Calculated properties

| crystal | space group | theory | result |
|---|---|---|---|
| orthorhombic ordered LaMg1.5Cd2.5 | Amm2 | MS2 | computed band gap 0.00 eV |
| InB3N2P2 | P3m1 | LDA | DOS near EF (about ±0.2 eV) 0.190 states/eV per atom |